r2SCAN+rVV10//rev-vdW-DF2 predicts that Rh(100) slab with a PF3 adsorbate layer (supercell area of 1.16 nm²) has an E_ads per adsorbate at 6.0 nm⁻² (average, negative = bound) of -2.01 eV and an E_ads per adsorbate at 6.9 nm⁻² (average, negative = bound) of -1.75 eV.